First-principles data

formula & space group & system & experiment & method & result \\
\hline
La$_2$GeSiTe & R3m & compare: mixture & - & BEEF-vdW & BEEF-vdW formation energy -1.045 eV/atom; formation energy uncertainty from the BEEF-vdW ensemble 0.128 eV/atom; ensemble uncertainty of the reaction energy for formation from the competing phases 6 meV atom⁻¹; proportion of ensemble members predicting it to be more stable than the competing-phase mixture 0.0 % \\
AlB2-type NbB$_2$ & P6/mmm & - & - & GGA-PBEsol & phonon-limited resistivity along the most conductive direction at room temperature 8.37 μΩ-cm; maximum-to-minimum directional resistivity ratio 1.03; electrical resistivity of a square nanowire 8 nm wide at room temperature 15.7 μΩ-cm \\
Li$_3$PbSb$_3$Te$_7$ & R3 & - & - & r2SCAN+rVV10 & m$_e$* 0.20 m₀ \\
K$_2$ZrPd$_2$ & P4/nmm & - & - & r²SCAN & E$_{form}$ -0.25 eV/atom \\
GaSeBr & Pnnm & - & - & HSE06+D3 & magnetic moment 0.00 μ_B/atom \\
CsAlTiO$_4$ & Pna2$_1$ & - & - & r²SCAN & E$_{form}$ -3.07 eV/atom \\
LaBi$_3$S$_6$ & P2$_1$/c & - & - & a learned potential, on a structure that the potential relaxed and DFT didn't & volume of the MLFF-optimized structure without DFT optimization 24.99 Å3/atom; MLIP formation energy (MLIP-relaxed structure, no DFT relaxation) -0.858 eV/atom; MLIP energy above competing phases (MLIP-relaxed structure, no DFT relaxation) 5 meV atom⁻¹ \\
GaTeCl & Cmc2$_1$ & - & - & r2SCAN+rVV10 & theoretical VBM–CBM gap 2.56 eV \\
rhombohedral BaTiO3 & R3m & - & BaTiO3 (P4mm): refractive index = 2.4 (average); BaTiO3 (phase not stated): size of the birefringence = 0.061 (single crystal, at 546 nm, melt-grown, ferroelectric phase) & an independent-particle absorption spectrum (r2SCAN+rVV10, shifted to HSE06's gap) & Δn at 589 nm 0.070; RI at 589 nm 2.31; theoretical absorption onset offset E$_{onset}$ − E$_g$ 0.32 eV \\
L12 LaPd3 & Pm-3m & - & - & phonons alone in PBEsol, at 300 K & 300 K mean free path of conduction electrons 26.0 nm \\
RbGaO$_2$ & Pbca & - & - & HSE & theoretical VBM–CBM gap 4.89 eV \\
La$_6$ScTl & Fm$\bar{3}$m & - & - & r²SCAN & DOS(E$_F$) 1.37 per eV per atom \\